Simulation summary

1. rutile titanium dioxide, Mo interstitial: G0W0 from r2SCAN + r2SCAN relaxation energies (remark: a lower state may be missing; less sure for a partly filled d or f shell; the host's gap is unsure; not converged with the cell's size; not checked against measurements) (+1/0) CTL above the VBM 2.69 eV
2. tausonite (STO), Ir at the Ti position: r2SCAN with HSE06 band edges (remark: spin-orbit coupling matters here, and is left out; less sure for a partly filled d or f shell; a charge may not be stable; the host's gap is unsure) (+2/+1) CTL above the VBM 1.63 eV, (+2/+1) CTL below the CBM 1.71 eV, (+1/0) CTL above the VBM 1.78 eV, (+1/0) CTL below the CBM 1.55 eV, (0/-1) CTL above the VBM 1.89 eV, (0/-1) CTL below the CBM 1.44 eV
3. monoclinic hafnia (P21/c), Li interstitial adjacent to Sn at the Hf position, global-minimum configuration found for each charge state: HSE06 (remark: not checked against measurements) (+1/-1) CTL above the VBM 4.28 eV, pressure coefficient of ε(+1/-1) − EV 40 meV/GPa, pressure coefficient of EC − ε(+1/-1) -40 meV/GPa
4. Ge4SeS3 (P-1), Hf at the Ge position, ordered alloy, Wyckoff position 2i, coordinated by 3 S at an average distance of 2.44 Å: G0W0 from r2SCAN + r2SCAN+rVV10 relaxation energies (remark: spin-orbit coupling matters here, and is left out; less sure for a partly filled d or f shell; not converged with the cell's size; not checked against measurements) (+2/+1) CTL above the VBM 0.97 eV
5. HfZrO4 (Cmmm), interstitial Au: DD-RSH-CAM (remark: a lower state may be missing; spin-orbit coupling matters here, and is left out; the carriers may be the host's own; less sure for a partly filled d or f shell; an unsure finite-size correction; a charge may not be stable; this method missed its lab check) (+5/+4) CTL above the VBM 1.23 eV, (+5/+4) CTL below the CBM 5.29 eV
6. CuAu-ordered GaAlAs2 (P-4m2), Ir on Ga's site, an ordered alloy: r2SCAN with HSE06 band edges (remark: spin-orbit coupling matters here, and is left out; less sure for a partly filled d or f shell; a charge may not be stable) (+2/+1) CTL above the VBM 0.28 eV, (+2/+1) CTL below the CBM 1.57 eV
7. InAlP2 (P-4m2), Na at the Al position: DD-RSH-CAM (remark: a charge may not be stable) (+4/+2) CTL above the VBM 0.08 eV, (+4/+2) CTL below the CBM 2.30 eV, (+2/0) CTL above the VBM 0.30 eV, (+2/0) CTL below the CBM 2.08 eV
8. tellurantimony (antimony(III) telluride), Au interstitial: r2SCAN+rVV10 with HSE06 band edges (remark: an unsure finite-size correction; a lower state may be missing; spin-orbit coupling matters here, and is left out; less sure for a partly filled d or f shell; this method missed its lab check) (+1/-1) CTL above the VBM 0.30 eV, (+1/-1) CTL below the CBM 0.13 eV
9. β-Ga2O3 (C2/m), Mg on Ga's site next to a vacancy of Ga, on the Ga site with 4 O neighbours at a mean 1.84 Å and the Ga site with 4 O neighbours at a mean 1.84 Å, net spin 2 μB at charge +2 and 1 μB at charge +1: r2SCAN (remark: the same atoms are lower as another defect; one charge would lose its carrier to a band; this method missed its lab check) (+2/+1) CTL above the VBM -0.13 eV, (+2/+1) CTL below the CBM 3.15 eV
10. MgZn7Se8 (F-43m), Bi on Se's site, an ordered alloy, on the 16e site with 4 Zn neighbours at a mean 2.47 Å: HSE06 (remark: spin-orbit coupling matters here, and is left out; the host's gap may be too narrow; not checked against measurements) (+1/0) CTL above the VBM 0.74 eV, (+1/0) CTL below the CBM 1.75 eV, (0/-1) CTL above the VBM 1.30 eV, (0/-1) CTL below the CBM 1.19 eV
11. magnesium oxide, N at the O position adjacent to Li at the Mg position, global-minimum configuration found for each charge state: DD-r2SCAN (remark: not checked against measurements) (+3/0) CTL above the VBM 2.09 eV, pressure coefficient of ε(+3/0) − EV -24 meV/GPa, pressure coefficient of EC − ε(+3/0) 89 meV/GPa
12. fluorite calcium fluoride, F vacancy adjacent to La at the Ca position, global-minimum configuration found for each charge state: DD-r2SCAN (remark: not checked against measurements) (0/-1) CTL above the VBM 11.28 eV, pressure coefficient of ε(0/-1) − EV 32 meV/GPa, pressure coefficient of EC − ε(0/-1) 39 meV/GPa
13. silicon, substitutional In adjacent to substitutional Al, spin-polarized, total moment 0 μB at charge state 0 and 1 μB at charge state -1: HSE06 (0/-1) CTL above the VBM 0.64 eV, (0/-1) CTL below the CBM 0.50 eV
14. rutile tin dioxide (P42/mnm), Nb at the Sn position adjacent to In at the Sn position, global-minimum configuration found for each charge state: HSEsol (remark: not checked against measurements) (+1/0) CTL above the VBM 0.16 eV, pressure coefficient of ε(+1/0) − EV -6 meV/GPa, pressure coefficient of EC − ε(+1/0) 59 meV/GPa
15. zircon (ZrSiO4), Zn interstitial: G0W0 from r2SCAN + r2SCAN relaxation energies (remark: a lower state may be missing; a charge may not be stable; the host's gap may be too narrow; not converged with the cell's size; not checked against measurements) (+2/+1) CTL above the VBM 5.68 eV, (+1/0) CTL above the VBM 5.46 eV
16. gallium arsenide, Ga vacancy adjacent to Te at the As position, global-minimum configuration found for each charge state: HSE06 (-1/-2) CTL above the VBM 0.50 eV, pressure coefficient of ε(-1/-2) − EV -11 meV/GPa, pressure coefficient of EC − ε(-1/-2) 128 meV/GPa
17. wurtzite GaN (P63mc), Fe on Ga's site next to Zn on Ga's site, in its lowest form at each charge: HSE06 (remark: its two charges lie on unlike sites or axes; not checked against measurements) (0/-1) CTL above the VBM 0.70 eV, pressure coefficient of ε(0/-1) − EV 6 meV/GPa, pressure coefficient of EC − ε(0/-1) 32 meV/GPa
18. cubic yttria, Bi at the Y position, at the Y site with 6 O neighbors (average distance 2.28 Å), spin moment 1 μB in the -1 charge state and 0 μB in the -2 charge state, with the -2 charge state in a metastable structure: DD-r2SCAN (remark: one charge is never the lowest (negative U)) (-1/-2) CTL above the VBM 5.34 eV, (-1/-2) CTL below the CBM 1.47 eV
19. amorphous WO3 with one added Ir atom, cell average, taking the minimum-energy configuration from each cell: r2SCAN (remark: not checked against measurements; a learned potential made the glass; charge or spin leaves the guest in some cells) (+3/+2) CTL above the VBM 1.92 eV
20. 4H-silicon carbide (P63mc), Si-on-C antisite adjacent to Al at the Si position, on the quasi-cubic site of C and the quasi-cubic site of Si, net spin 1 μB at charge 0 and 0 μB at charge -1: r2SCAN (remark: the pair isn't bound at some charges; this method missed its lab check) (0/-1) CTL above the VBM 1.11 eV, (0/-1) CTL below the CBM 1.50 eV
21. amorphous Al2O3 with one added Fe atom, cell average, taking the minimum-energy configuration from each cell: HSE06 on r2SCAN geometries (remark: not checked against measurements; a learned potential made the glass) (+3/+2) CTL above the VBM 1.22 eV, (+2/+1) CTL above the VBM 4.18 eV, (+1/-1) CTL above the VBM 4.60 eV
22. alpha-quartz silica, O vacancy adjacent to Zr at the Si position, spin-polarized, total moment 1 μB at charge state +1 and 0 μB at charge state 0: HSE06 (remark: one charge is never the lowest (negative U)) (+1/0) CTL above the VBM 2.70 eV, (+1/0) CTL below the CBM 5.12 eV
23. Zn4SeS3 (P-43m), La on Zn's site, an ordered alloy: HSE06 + a hydrogenic model with r2SCAN's band mass (remark: less sure for a partly filled d or f shell; the host's gap may be too narrow; this method missed its lab check) (+1/0) CTL above the VBM 3.00 eV, (+1/0) CTL below the CBM 0.03 eV
24. bixbyite In2O3 (Ia-3), C on O's site next to Sn on In's site, in its lowest form at each charge: DD-r2SCAN (remark: the pair may not be bound; its two charges lie on unlike sites or axes; not checked against measurements) (+2/0) CTL above the VBM 2.73 eV, pressure coefficient of ε(+2/0) − EV -4 meV/GPa, pressure coefficient of EC − ε(+2/0) 39 meV/GPa